When HfPd4Zn5 [P4/mmm] is calculated with N12, the DOS within ~0.2 eV of EF is 0.410 states/eV per atom.

When a two-dimensional crystal of AlBiSe [P21/m] (2-layer-thick film) is calculated with rVV10, the theoretical E_gap is 0.64 eV.

We ran PET-OMat-S (machine-learned potential) on YZr2Zn [P4mm] and found that its enthalpy of formation is -0.11 eV per atom.

When the (11-20) surface of Sc2GeTe [R3m] (5.9 Å film) is calculated with r2SCAN, the electron affinity is 3.84 eV.

We ran PET-MAD-S 1.6 (machine-learned potential) on a substitutional Pb impurity at the Sn site in Zr5Sn3C [P63/mcm] (1-in-12 replacement) and found that its energy of substitution is 0.65 eV.

We ran PBEsol on a neutral Se-on-S antisite (site 2 of 3) in Zn2SSe [P1] (36-site supercell, all Δμ = 0 relative to the elemental phases) and found that its defect formation enthalpy ΔHf is 0.29 eV.

When a neutral N vacancy (site 5 of 6) in Y2Sc3AlN6 [Pm] (24-atom cell) is calculated with TASK, the theoretical largest Eg near the Fermi energy is 0.522 eV and the theoretical HOMO-LUMO gap is 0.000 eV.

When a neutral Si-on-Ti antisite (site 1 of 3) in Ti3SiO8 [Pm] (24-atom cell) is calculated with r2SCAN, the average outward displacement of the defect's nearest neighbors is -0.144 angstrom and the greatest distance moved by any host atom is 0.488 angstrom.

When Nb2Pt3S6Se4 [P3m1] is calculated with M06-SX, the DOS within ~0.4 eV of EF is 0.180 states/eV per atom.

We ran PBEsol on Pu2O2S (10-11) [P-3m1] (d_slab = 8.8 Å) (remark: doubtful) and found that its vacuum work function is 2.41 eV.

When a substitutional Hf impurity at the Ti site (next to 2 Ge, 2 Mo, 3 Si and 4 Ti) in Ti5Mo5Ge3Si3 [Cm] (1-in-10 replacement) is calculated with r2SCAN, the DOS within ~0.4 eV of EF is 0.526 states/eV per atom.

When Cd4ZnO5 [R3m] is calculated with r2SCAN, the bulk modulus B0 is 111 GPa.

We ran rVV10 on ZrWCoSi2 [I-4m2] (remark: doubtful: it includes the strain energy of another functional's geometry) and found that its enthalpy of formation is -0.26 eV per atom.

When a thin (010)-oriented layer of SrCaGa2 (≈8-Å-thick layer with the outermost Ca substituted by Cd, indices in the ordered crystal's lattice basis) is calculated with HSE06, the theoretical E_gap is 0.00 eV.

We ran r2SCAN+SOC on a neutral missing Ag atom (next to 12 Ag) in Au3Ag5In4 [P3m1] (supercell size: 48 atoms) and found that its DOS within ~0.4 eV of EF is 0.295 states/eV per atom.

We ran r2SCAN on CrMo3Fe2 [Amm2] (remark: doubtful) and found that its enthalpy of formation is 0.18 eV per atom.

We ran PET-OMat-S (machine-learned potential) on Hf2IrAl3 [P63/mmc] and found that its mean atomic volume is 16.8 Å³ per atom.

When ScZr2Au6 (100) [C2/m] (d_slab = 4.3 Å) is calculated with r2SCAN, the vacuum work function is 3.56 eV.

When RuFeRhGa (110) [F-43m] (d_slab = 6.3 Å) is calculated with PBEsol+DMFT, the maximum PM-phase persistent d-shell moment is 2.809 μ_B and the largest unscreened (instantaneous) d-shell local moment is 2.981 μ_B.

When a neutral W-on-Cr antisite in Ta4WCr [P4/mmm] (24-site supercell, all Δμ = 0 relative to the elemental phases) is calculated with HSE06 (remark: doubtful: it includes the strain energy of another functional's geometry), the defect formation enthalpy ΔHf is -0.98 eV.

We ran optPBE-vdW on a neutral missing Ir atom in IrBiO4 [P-1] (supercell size: 36 atoms) and found that its DOS within ~0.4 eV of EF is 0.508 states/eV per atom.

When a sheet of NbSe2Cl2 [P-1] (2 layers) is calculated with HSE06+D3, the electron affinity is 3.77 eV.

When a neutral Se-on-S antisite in Ba4SSe3 [R-3m] (32-atom cell, from the pure elements) is calculated with PBEsol, the defect formation enthalpy ΔHf is 0.18 eV.

When a neutral K self-interstitial in Rb4KI5 [Immm] (supercell size: 30 atoms) is calculated with r2SCAN-L, the theoretical largest Eg near the Fermi energy is 4.100 eV and the theoretical HOMO-LUMO gap is 0.000 eV.